Ge(001)-(2×1) with no spectator adsorbates around the reaction site, reaction BCl* → B* + Cl* (decomposition of an adsorbed fragment; the group's Cl moves to a surface Ge atom that is bonded to its site) bridging neighbouring atoms of two dimers in one row (Ge and Ge), cell cross-section 2.56 nm² parallel to the surface | RPBE//r2SCAN+rVV10 (remark: r2SCAN+rVV10 missed its lab check on barriers; the reference surface relaxed to a lower form; the surface rearranged as it relaxed) | activation barrier 1.38 eV | reverse barrier 0.89 eV
alpha-Al₂O₃, N_O-V_O, spin state with total moment 1 μB for defect charge 0 and 0 μB for defect charge -1 | hybrid DFT (HSE06) | mass-weighted displacement ΔQ between the charge states (0/-1) 2.03 amu^½ Å | largest displacement of an atom between the charge states (0/-1) 0.24 Å
amorphous ternary oxide containing indium and gallium in a mole ratio of 1 to 5, O atom (bonded to 3 Ga; 3.00 Å from the defect) at interstitial H (charge -1; as a hydroxyl; nearest metals Ga at 2.6 Å, In at 2.7 Å, Ga at 2.8 Å, Ga at 2.9 Å and Ga at 3.2 Å) | HSE06 on r2SCAN geometries (remark: such values missed their lab check; a learned potential made the glass; metals trap two of the electrons, and in HSE06 such forms are almost never as stable as charge +1; includes a lasting rearrangement of the glass) | quadrupole coupling C_Q of ¹⁷O 4.99 MHz
Si0.5Ge0.5(100)-(2×1), with one H on each dimer atom, etch step (*Ge)(*Si)(*SiH)GeH + H2O(g) → (*Si)(*SiH)GeH(OH) + *GeH (H2O breaking the Ge-Ge back bond), at the Ge that starts bonded to H at 1.54, Si at 2.40, Si at 2.46 and Ge at 2.44 Å, whose 2.44 Å bond breaks, 1.22 nm² cell | RPBE//r2SCAN+rVV10 (remark: not checked against measurements; one random arrangement of the alloy) | adsorption energy before reaction (negative if bound) 0.08 eV | reaction energy (from the separated reactants to the product) 1.21 eV
Ru/Si-terminated RuSi(110) (CsCl structure) with one Si atom at a depth of 4.2 Å replaced by H, H against the vacancy wall, formation of the vacancy counted | BEEF-vdW on rescaled rev-vdW-DF2 geometries (remark: the same calculation in rev-vdW-DF2 missed its lab check on pure metals) | substitution energy (H taken from gaseous ½ H2, Si returned to solid Si) 1.93 eV
near-interface Al vacancy in Al₂O₃/Al₀.₂₅Ga₀.₇₅N(0001), Al₀.₂₅Ga₀.₇₅N side of interface 1, the Ga-face (0001) of Al₀.₂₅Ga₀.₇₅N facing Al₂O₃, 6.0 Å in, 4 N neighbours | hybrid DFT (HSE06) (remark: one site in one model; a metastable level; the defect moves or rebonds away from this site; a broken-symmetry spin state; this method missed its lab check; includes rebonding) | vertical level above valence band of Al0.25Ga0.75N (charge +2 to +1) 2.80 eV | relaxation energy after the vertical transition (charge +2 to +1) 1.55 eV | mass-weighted displacement ΔQ between the charge states (+2/+1) 10.9 amu^½ Å
SiCl₄* → SiCl₃* + Cl* on the Ni-terminated (100) surface of δ-Ni₂Si (b < a < c setting) with 2.9 PF₃/nm² preadsorbed, 1.05 nm² of surface per periodic cell | rev-vdW-DF2 (remark: not checked against measurements) | reaction energy (each species adsorbed separately) -1.22 eV
monoclinic ZnGaInO₄ (P2/m), N_O-Zn_Ga, ordered-cation cell, O site, neighbours 2 Ga + 2 Zn, d_avg = 1.99 Å, M = 2 μB (q = +2), M = 1 μB (q = +1), metastable at q = +2 | DD-r2SCAN (remark: one charge is never the lowest (negative U)) | mass-weighted displacement ΔQ between the charge states (+2/+1) 4.64 amu^½ Å | largest displacement of an atom between the charge states (+2/+1) 0.39 Å
a 3-atom Co cluster on α-cristobalite SiO2(101) with 4.9 single silanols per nm², lowest form found, unreacted with the surface | r2SCAN+rVV10 (remark: this method missed its lab check; may include a change of the surface itself; rests on an intact structure that is metastable against reacting with the surface; the reference is hcp Co, though this method puts fcc lower) | energy per atom relative to the bulk metal 3.00 eV
monoclinic ZrO₂ (P2₁/c), C_O-Nb_Zr, charge -2, spin 1/2, on the O site with 4 Zr at a mean 2.21 Å, about C1 symmetry, nucleus: Nb with 1 C at 2.02 Å and 6 O at 2.10 to 2.33 Å, part of the defect and with the most spin | r2SCAN on HSE06 geometries (remark: transition-metal guests' couplings missed their lab check; the orbital term is left out, and may be large; in a test radical the isotropic part was over 25% off the all-electron value) | axial ⁹³Nb hyperfine coupling b (A∥ = a + 2b) -75.4 MHz
amorphous ternary oxide containing indium and gallium in a mole ratio of 2 to 1, Ga atom (neighbours O at 1.82, 1.86 and 1.88 Å; H at 1.61 Å; nearest metal Ga at 3.14 Å; 1.61 Å from the defect) at an O vacancy holding one H (charge +1; as H on metal; the missing O was bonded to 2 In and 1 Ga; nearest metals Ga at 1.9 Å, In at 2.3 Å, In at 2.6 Å, In at 3.2 Å and In at 3.4 Å) | HSE06 on r2SCAN geometries (remark: such values missed their lab check; a learned potential made the glass) | quadrupole coupling C_Q of ⁷¹Ga -15.7 MHz | field-gradient asymmetry η 0.78
N₂H₄* → NH₂NH* + H* on Cp-precovered Ir(211) (1.6 Cp/nm²), 1.82 nm² of surface per periodic cell | harmonic transition-state theory on optB88-vdW//rev-vdW-DF2 (remark: the same calculation in rev-vdW-DF2 missed its lab check on clean surfaces' barriers; any barrier to entering the layer is left out) | log10 of the reaction probability per collision from the gas (300 °C, if the layer doesn't block it) 0.0
amorphous ternary oxide containing indium and gallium in a mole ratio of 3 to 1, O atom (bonded to 3 In; 3.55 Å from the defect) at an O vacancy (charge 0; the missing O was bonded to 4 In; nearest metals In at 1.7 Å, In at 2.2 Å, In at 2.4 Å, In at 2.8 Å and In at 3.3 Å) | LAK on r2SCAN geometries (remark: such values missed their lab check; a learned potential made the glass; it may ionize in a larger cell) | quadrupole coupling C_Q of ¹⁷O 6.15 MHz
aqueous-phase B–O bond scission by H2O, assisted by NH₃, in the B(OH)F–OSi(OH)₃ cluster model of borosilicate glass, plus 3 explicit H2O, etchant conc. 1 M, proceeding associatively | ωB97M-V/SMD//B3LYP-D4 (remark: this method missed its lab check) | Gibbs energy barrier at 25 °C (largest rise from the reactants or any minimum reached first) 54.1 kJ/mol | log10 of the Eyring rate per bond in s⁻¹ (25 °C, 1 mol/L of etchant) 3.3 | log10 of the second-order Eyring rate constant per bond in L mol⁻¹ s⁻¹ (25 °C, dilute limit) 8.6
TiAlN2 (I41/amd), S trapped at a vacancy of N | RPBE on rescaled r2SCAN geometries (remark: not checked against measurements; the small cell strains the interstitial, raising its energy) | log10 of the vacancies per host atom needed to trap half of the S (100 °C) -76.5 | log10 of the vacancies per host atom needed to trap half of the S (400 °C) -42.3 | log10 of the vacancies per host atom needed to trap half of the S (800 °C) -26.5
SiH₂Cl₂ adsorbed on the Si-terminated Mo₃Si(110) surface pre-covered by 14.8 F nm⁻², 1.35 nm² of surface per periodic cell | rev-vdW-DF2 (remark: this method missed its lab check on clean surfaces; the surface itself rearranges; the layer rearranges into a lower form than its reference; it may split as it lands; may include a further rebuilding of the surface) | adsorption energy (negative if bound) -0.32 eV
monoclinic Ga₂O₃, Zn_Ga-Zr_Ga, charge 0, on the Ga site with 6 O at 1.94 to 2.07 Å, atom: Zr with 6 O at 1.97 to 2.23 Å, part of the defect | PBEsol ΔSCF on r2SCAN geometries (remark: such values missed their lab check, which had only other elements) | core-level Zr 3d binding-energy shift (relative to Zr on Ga's site at charge +1) -0.55 eV
hexagonal HfB₂ (P6/mmm), point defect Rh_Hf, rich limits from the elemental reference phases or the onset of spontaneous vacancy formation, neglecting secondary compound phases | DFT (r2SCAN) (remark: not checked against measurements; may not be converged with the cell's size) | solution energy (Hf-rich, Rh from bulk Rh) 4.87 eV | solution energy (B-rich, Rh from bulk Rh) 1.66 eV
amorphous In-Ga-Zn oxide (In:Ga:Zn = 3:2:1), O atom (bonded to 2 In, 1 Ga and 1 Zn; 3.69 Å from the defect) at interstitial H (charge +1; as a hydroxyl; nearest metals Zn at 2.3 Å, Ga at 2.4 Å, In at 2.6 Å, Ga at 3.0 Å and In at 3.0 Å) | DFT (r2SCAN) (remark: such values missed their lab check; a learned potential made the glass) | quadrupole coupling C_Q of ¹⁷O -2.59 MHz | field-gradient asymmetry η 0.61
amorphous GeS2, one CO2 molecule, at one cell's bottleneck, centred 2.67 Å from the nearest atom of the undisturbed glass, closest contact C to S 2.88 Å, at the transition state | r2SCAN+rVV10 (remark: a learned potential made the glass) | Bader charge of the molecule -0.07 e | longest bond length in the molecule 1.170 Å | largest displacement of an atom of the glass 0.81 Å | strain energy of the glass 0.34 eV
Cu6Sn5 (C2/c), η′-phase structure, axes b < c < a, β = 98°, in shear on (110) along [-110], other stresses relaxed | DFT (r2SCAN) | strain energy (at 1.4% shear strain) 0.5 meV/atom | strain energy (at 3.5% shear strain) 2.9 meV/atom | strain energy (at 7% shear strain) 11.1 meV/atom | strain energy (at 10.5% shear strain) 24.5 meV/atom | strain energy (at 14% shear strain) 42.9 meV/atom | strain energy (at 17.5% shear strain) 64.8 meV/atom
amorphous ternary oxide containing gallium and zinc in a mole ratio of 1 to 2, O atom (bonded to 4 Zn at 1.90 to 2.04 Å), pristine structure from quench run 4 | r2SCAN with semicore states (remark: such values missed their lab check; a learned potential made the glass) | quadrupole coupling C_Q of ¹⁷O 1.87 MHz
bare GaN(10-10), ordered monolayer of the alcohol C4H10O (R-OH → RO* + H*, R = butyl, H* on a surface anion) | optB88-vdW on rev-vdW-DF2 geometries (remark: this kind of calculation missed its lab check) | packing density with the lowest energy per molecule (out of 2.43, 3.04 and 4.06) 3.04 molecules/nm²
4H-SiC, Mg_Si-V_Si, Si(k) and Si(k) sites, total magnetization 1 μ_B (q = +1) and 0 μ_B (q = 0) | DFT (r2SCAN) (remark: the spin is unsure; may be a broken-symmetry spin state; the same atoms are lower as another defect; such values missed their lab check) | emission width at 0 K (electron capture at charge +1) 0.37 eV